First-principles data

We ran rev-vdW-DF2//r2SCAN+rVV10 on BCl3 adsorbed on hydroxylated β-Ga2O3(010), with 5.8 terminal OH and 5.8 bridging OH per nm² (coverage 0.73 per nm², intact) (remark: not checked against measurements; a bond of the surface opens) and found that its adsorption energy (negative if bound) is -1.38 eV.

We ran rev-vdW-DF2 on the reaction Si(CH3)3(OC(CH3)(CHC(CH3)(O)))* → acac* + Si(CH3)3* on Mo(110) (acac: acetylacetonate) (remark: this method missed its lab check; it probably has a faster way to split) and found that its activation barrier from the adsorbed reactant is 0.63 eV and its energy of the transition state relative to the gas-phase reactant is -2.74 eV.

We ran DFT-r2SCAN on the (111) γ-surface point halfway along 1/6[11-2] in a random fcc Cu0.917Ga0.083 alloy (no solute enrichment or depletion) (remark: rough) and found that its expansion normal to the fault is 0.05 Å.

When a C atom (bonded to 2 H, C and Al; one of 3 alike) of intact adsorbed AlEt3 on Ru(0001), with a quarter layer of O in hcp hollows (2×2) (coverage 0.99 per nm²) is calculated with r2SCAN ΔSCF on r2SCAN+rVV10 geometries (remark: its lab check passed, but had no case like this), the core-level C 1s binding energy (from the Fermi level, calibrated to one measured line) is 282.84 eV.

We ran rev-vdW-DF2 on solid Al2(C12H18N2O2)(Me)4 (C12H18N2O2 has SMILES CC([O-])=CC(C)=NCCN=C(C)C=C(C)[O-]) (molecular crystal, SG P-1, 1 f.u./primitive cell) (remark: this method missed its lab check on differences between like compounds; probably too high, as the crystal has no thermal expansion or disorder; a very soft mode may overstate the entropy and pressure) and found that its sublimation entropy at 298 K and 1 bar is 293 J/(mol K).

When an isolated slab with 12 metal-atom layers built from bulk P21/c HfO2 in the (100) orientation (without adsorbed species) is calculated with one-shot HSE06 on r2SCAN+rVV10 orbitals and geometries (remark: not checked against measurements), the surface energy (mean of both faces) is 1.82 J/m² and the energy relative to the bulk monoclinic (P21/c) phase is 258.2 meV per cation.

We ran r2SCAN with HSE06 band edges on Pb replacing Ga in GaAs (remark: this method missed its lab check on levels) and found that its zero phonon line (hole capture at charge 0) is 1.20 eV, its relaxation energy (hole capture at charge 0) is 0.14 eV, its mean phonon energy (hole capture at charge 0) is 26 meV, its lower bound on the Huang Rhys factor (hole capture at charge 0) is 5.3, its classical barrier to nonradiative capture (hole capture at charge 0) is 2.10 eV and its emission width at 300 K (hole capture at charge 0) is 0.20 eV.

We ran DFT-r2SCAN on an In vacancy defect in bixbyite In2O3 (charge q = -3, host site In (CN 6, d(In–O) = 2.18 Å)) and found that its Bader charge of O (mean over 6 atoms 2.5 Å from the defect's centre) is -1.26 e, its Bader charge of In (mean over 6 atoms 3.3 Å from the defect's centre) is 1.93 e and its Bader charge of In (mean over 4 atoms 3.8 Å from the defect's centre) is 1.92 e.

We ran r2SCAN on HSE06 geometries on F replacing O next to a Zn vacancy defect in ZnO (charge +1, spin 1, about Cs symmetry, nucleus: Zn with 4 O at 1.94 to 2.00 Å, 2.0 Å from the atom with the most spin, mean of 2 alike) (remark: the isotropic part lacks core polarization) and found that its isotropic ⁶⁷Zn hyperfine coupling a is -9.79 MHz and its axial ⁶⁷Zn hyperfine coupling b (A∥ = a + 2b) is -1.01 MHz.

We ran ωB97M(2)//PBE0-D3(BJ) on the gas-phase reaction Rh(MeCp)(chd) → Rh(chd) + MeCp (chd: 1,3-cyclohexadiene) (remark: not checked against measurements; far from the other functionals; a structure keeps a stray imaginary mode) and found that its bond dissociation enthalpy at 298 K is 486.3 kJ/mol.

When a surface Ir atom (bonded to O and 9 Ir, and to O of the adsorbate; 1.1 Å below the adsorbate-free surface's top heavy atom; one of 2 alike) beside adsorbed atomic O on Ir(111), with a quarter layer of O in fcc hollows (2×2) (coverage 0.98 per nm²) is calculated with PBEsol ΔSCF on r2SCAN+rVV10 geometries, the core-level Ir 4f7/2 binding energy (from the Fermi level, calibrated to one measured line) is 61.01 eV and the core-level Ir 4f7/2 binding-energy shift (relative to the substrate's own line) is 0.20 eV.

We ran PBEsol on HSE06 geometries on the vacancy next to the vacancy in Si (charge +1, spin 1/2, about C2h symmetry, nucleus: Si with 4 Si at 2.34 to 2.38 Å, 3.86 Å from the atom with the most spin, mean of 4 alike) (remark: the ground state is unsure; not the lowest state that a search found; the isotropic part lacks core polarization) and found that its isotropic ²⁹Si hyperfine coupling a is -16.3 MHz and its axial ²⁹Si hyperfine coupling b (A∥ = a + 2b) is -2.16 MHz.

When a free-standing (100) film of 6 cation layers cut from rutile (P42/mnm) TiO2 (2×2 cell, with 3 × (O replaced by 2 F) on each face per 54 Å² cell) is calculated with r2SCAN+rVV10 (remark: not checked against measurements), the change from the bulk in the spacing between cation layers 1 and 2 (counted from the surface, mean of both faces) is 10.5 %, the change from the bulk in the spacing between cation layers 2 and 3 (counted from the surface, mean of both faces) is -0.1 % and the change from the bulk in the spacing between cation layers 3 and 4 (counted from the surface, mean of both faces) is 0.6 %.

We ran G₀W₀@r2SCAN + r2SCAN relaxation energies on interstitial F in orthorhombic Ta3N5 (remark: a lower state may be missing; the guest may have taken a host atom's site; not converged with the cell's size; not checked against measurements) and found that its transition level above valence band (+3/+1) is 0.68 eV.

When Ca replacing Al in alpha-Al2O3 (energetically preferred configuration in each charge state) is calculated with DFT-HSE06 (remark: not checked against measurements), the change in formation energy at a hydrostatic volume change of -1.5% (charge -1, Fermi level at the valence band top) is 308 meV, the change in formation energy at a hydrostatic volume change of +1.5% (charge -1, Fermi level at the valence band top) is -303 meV, the change in formation energy at -2% biaxial strain in the (001) plane (charge -1, Fermi level at the valence band top) is 734 meV, the change in formation energy at +2% biaxial strain in the (001) plane (charge -1, Fermi level at the valence band top) is -928 meV, the change in formation energy at -1% strain under uniaxial stress along [100] in the most favourable orientation (charge -1, Fermi level at the valence band top) is 124 meV and the change in formation energy at +1% strain under uniaxial stress along [100] in the most favourable orientation (charge -1, Fermi level at the valence band top) is -167 meV.

We ran DFT-HSE06 on one N atom replacing one O atom in amorphous In-Ga-Zn oxide (In:Ga:Zn atomic ratio 1:1:4) (parent site O, CN = 3: Ga (1.83 Å), Zn (1.98 Å), In (2.05 Å)) (remark: a learned potential made the glass; not checked against measurements, and a related check on crystals missed; a single hole may be bound too weakly; one site in one model) and found that its transition level below conduction band (+1/0) is 0.59 eV, its transition level below conduction band (0/-1) is 0.45 eV, its transition level above valence band (+1/0) is 1.67 eV and its transition level above valence band (0/-1) is 1.82 eV.

We ran ωB97M-V//ωB97X-D3(BJ) on the process SnH(OH)3(g) + e⁻ → Sn(OH)3(g) + H⁺(g) + 2e⁻ (remark: not checked against measurements) and found that its thermochemical threshold energy at 0 K is 16.49 eV.

When a Zn atom (bonded to 4 O; 3.56 Å from the defect) at interstitial H (charge +1; as a hydroxyl; nearest metals Ga at 2.3 Å, Zn at 2.4 Å, Ga at 2.5 Å, Ga at 2.9 Å and In at 3.3 Å) in In-Ga-Zn oxide (amorphous, 2:1:2 metal atomic ratio) is calculated with LAK on r2SCAN geometries (remark: such values missed their lab check; a learned potential made the glass; includes a lasting rearrangement of the glass), the quadrupole coupling C_Q of ⁶⁷Zn is 25.6 MHz.

We ran harmonic transition-state theory on RPBE//rev-vdW-DF2 on the reaction Co(Cp)* → Co* + (Cp)* on Al/Co-terminated CoAl(110) (remark: may include the slab's own magnetism; the program warned about an electronic state; a much lower path may exist; DFT didn't follow the whole path) and found that its log10 of the backward rate constant in s⁻¹ (300 °C, per site at unit coverages) is 9.0.

We ran r2SCAN+rVV10 on the reaction O-AlMe(OiPr)* + NH3 → O-Al(NH2)(OiPr)* + CH4 (co-reactant's ligand exchange; following O-H* + AlMe2(OiPr) → O-AlMe(OiPr)* + CH4; the grafted Al is bonded to one O and one OH of the surface) on α-cristobalite SiO2(101) with 4.9 single silanols per nm² (1.63 nm² cell) and found that its H-C distance at the transition state (a bond that the reaction forms) is 1.41 Å, its Al-N distance at the transition state (a bond that the reaction forms) is 1.87 Å, its N-H distance at the transition state (a bond that the reaction breaks) is 1.38 Å, its Al-C distance at the transition state (a bond that the reaction breaks) is 2.13 Å and its lower bound on the transition state's imaginary frequency is 1324 cm-1.

We ran ωB97M-V/SMD//B3LYP-D4 on the intermediate in the aqueous oxidation of the Si-Si bond of SiH2-SiH2 in the ring SiH2(SiH2)5 (a cluster model of amorphous silicon) by HO2⁻ (3 further explicit waters, etchant at 1 mol/L, multistep oxidation; at this point: adduct) and found that its Si-Si Wiberg bond order (bond to the leaving group) is 0.91, its intrinsic atomic orbital charge on the central Si is 0.54 e, its intrinsic atomic orbital charge on the leaving Si is 0.14 e and its Si-O Wiberg bond order (new bond) is 0.39.

We ran DFT-r2SCAN on a Ga atom (bonded to 4 O at 1.80 to 1.92 Å) in In-Ga-Zn oxide (amorphous, 4:2:3 metal atomic ratio) (defect-free quenched configuration #1) (remark: such values missed their lab check; a learned potential made the glass) and found that its quadrupole coupling C_Q of ⁷¹Ga is 20.3 MHz and its field-gradient asymmetry η is 0.76.

We ran r2SCAN on r2SCAN+rVV10 geometries on the reaction Si-C + H2O → Si-OH + H-C of one molecule with one Si-C bond in hydrogen-free a-SiOC containing 9 at.% carbon (Si42C10O64 cell) (at one 1.98 Å bond picked for a low product, with the attacked Si bonded to 3 O and 1 C, and the leaving C to 4 Si at angles of 108°, 108° and 120° to the bond) (remark: not checked against measurements; the glass is a bond-switching model; other bonds change too) and found that its energy of the molecule beside the bond before it reacts (relative to the free gas and the empty glass) is -0.58 eV.

We ran HSE06 + Boltzmann transport with a constant relaxation time on LaPtSn [#189] (r2SCAN-optimized geometry) (remark: the same calculation in r2SCAN missed its lab check on Hall coefficients for a constant mean free path; the mean Hall coefficient's sign depends on the scattering that is assumed; so anisotropic that a polycrystal's value can lie far from the mean) and found that its ordinary weak-field Hall coefficient at 295 K (negative if electron-like) (field along a) is -2.65 ×10⁻¹⁰ m³/C, its ordinary weak-field Hall coefficient at 295 K (negative if electron-like) (field along c) is 9.55 ×10⁻¹⁰ m³/C and its ordinary weak-field Hall coefficient at 295 K (negative if electron-like) (averaged over directions) is 1.42 ×10⁻¹⁰ m³/C.